Simulation summary

intermetallic HfNiCu in I4mm, no. 107 by DFT-r2SCAN => hyperbolic window width 0.00 eV, average interband ε₂ between 800 and 2500 nm 13
intermetallic Zr2Ir2Ga in C2/c, no. 15 by DFT-r2SCAN => occupation n_4p per Ga atom 2.4, mean energy of the filled gallium 4p states measured from the Fermi level -3.35 eV
MnZn6Al in P4/mmm by DFT-r2SCAN => average volume per atom 14.4 Å^3/atom
ordered Sc3In0.5Al1.5 in P21/m, no. 11 by DFT-r2SCAN => DOS(EF) 0.71 per eV per atom
sodium gold bismuth antimonide (Na4Au2BiSb) in Amm2, no. 38 by r2SCAN shifted to the HSE06 gap + spin-orbit coupling => index of refraction for a-polarized light (589 nm) 2.55, refractive index along the b axis at 589 nm 3.27, real part of the refractive index for E ∥ c at 589 nm 4.04
Sc2NiSe in Cmcm by DFT-r2SCAN => intensity reflection coefficient at 450 nm 37 %, intensity reflection coefficient at 550 nm 39 %, intensity reflection coefficient at 633 nm 40 %, intensity reflection coefficient at 650 nm 40 %
indium hafnium fluoride (In2HfF6) in P-3m1, no. 164 by r2SCAN+rVV10 => heat of formation -3.06 eV/atom
La2Ni4SbAs3 in P-4m2, no. 115 by DFT-r2SCAN => abs(CQ) for Sb 282 MHz, frequency of the uppermost Sb NQR line 84.7 MHz